Computed values

Q: What does r²SCAN on r²SCAN+rVV10 geometries give for a freestanding (010)-oriented HfO$_2$ thin film 4 cation layers thick, cut from the ferroelectric orthorhombic Pca2_1 phase (polar axis c, with 2 H2O taken up on each face per 26 Å² cell) (remark: not checked against measurements; sensitive to the arrangement of H)?
A: The abs. face-to-face vacuum-level offset is 0.00 eV.